Computed values

Crystal & Symmetry & System & Method & Result \\
\hline
sphalerite zinc(II) selenide & - & substitutional C impurity at the Se site (C$_{\mathrm{Se}}$), 12.5% C & DFT (r2SCAN) & a 5.525 Å; average bond length at the dopant site (4 nearest neighbors) 2.006 Å; volume change per atom -7.237 % \\
monoclinic Cu$_{2}$HgS$_{3}$SiTe & Cm, #8 & substitutional Cd impurity at the Hg site (Cd$_{\mathrm{Hg}}$), 1 in 4 & DFT (r2SCAN) & a 8.021 Å; b lattice parameter 7.959 Å; c lattice constant 6.560 Å; average bond length at the dopant site (4 nearest neighbors) 2.634 Å; volume change per atom -0.223 % \\